First-principles data

Compound & Case & Functional & Remark & net Si loading per cycle at T = 400 °C [atoms/nm²] & net Ti loading per cycle at T = 400 °C [atoms/nm²] \\
\hline
thermal TiSi$_{2}$ ALD (first pulse: Ti(CH$_{3}$)Cl$_{3}$, second pulse: Si$_{3}$H$_{8}$, substrate: Si-terminated TiSi$_{2}$(111), Strukturbericht C54) & doses: 10 Pa for 2 s then 100 Pa for 10 s, with 5 s purges & a mean-field microkinetic model on rev-vdW-DF2 (worse than guessing on published processes) & this model missed its lab check; the model has no sink for the precursor's carbon, so any that stays limits growth; saturation is unsure, as dense layers rebuild the surface; no growth of TiSi2, with solid C favoured; that may be false, as this functional puts deposition too far uphill & 0.00 & 0.00 \\